Simulation summary

entrance-channel complex of the gas-phase RuClF₄ + HCl → RuCl₂F₃ + HF protolysis, quartet state by r²SCAN-D4//ωB97X-D3(BJ) (remark: not checked against measurements) → H_rel (298 K, separated reactants as zero) -57.8 kJ mol⁻¹
aluminium nitride (AlN), O interstitial defect (Oᵢ), total spin moment of 1 μB in the -1 charge state and 0 μB in the -2 charge state, with a metastable structure in the -2 charge state by HISS + one-dimensional multiphonon theory with HSE06 coupling (remark: one charge is never the lowest (negative U); one vibration describes it poorly; depends on where the coupling is taken; such values missed their lab check badly, and real capture can be far faster) → electron trapping cross-section at 300 K, direct multiphonon mechanism, trap charge -1 before capture 1.8e-19 cm²
lead zirconate titanate 50/50 (Pb₂ZrTiO₆) (space group R3m, no. 160), Nb replacing Pb (Nb(Pb)), at the 3a Wyckoff position with 9 O nearest neighbours, average distance 2.77 Å by DD-RSH-CAM → minimum Nb–O interatomic distance in charge state 0 2.05 Å, off-center displacement of Nb (charge state 0) 0.99 Å, minimum Nb–O interatomic distance in charge state -1 2.08 Å, off-center displacement of Nb (charge state -1) 1.17 Å
α-aluminum(III) oxide (space group R3̄c, no. 167), Cl–Mg defect pair (Cl(O)–Mg(Al)), charge +1, spin 1/2, about C1 symmetry, nucleus: Al with 6 O at 1.82 to 2.03 Å, 1.86 Å from the atom with the most spin by r²SCAN on HSE06 geometries (remark: this charge is never the stable one) → quadrupole coupling constant C_Q(²⁷Al) -3.19 MHz, spin density integrated over the atom's Voronoi cell -0.008 electrons